Computed values

## LaYNb2O8 (C2), neutral interstitial Cu, vs. pure elements, 24 atoms/cell
DFT (PBEsol) results
remark: doubtful: it includes the strain energy of another functional's geometry
formation enthalpy: 3.58 eV

## zinc-blende ZnO, (110) facet, film thickness 8.0 Å
DFT-LDA results
ionization energy: 6.26 eV
lab value: ZnO (P63mc): ionisation energy 7.4 eV

## Fe2PtPd (I4/mmm), (100) facet, film thickness 5.7 Å
DFT (PBEsol) results
calculated band-gap energy: 0.00 eV

## Cd3SSeTe (P3m1), Sb substitutional on Te, 1/4 substitution
DFT (PBEsol) results
cell parameter a: 4.298 angstrom
unit-cell parameter c: 10.80 angstrom
mean dopant-site bond length (CN = 4): 2.743 angstrom
ΔV/V (per-atom volumes): -0.462 %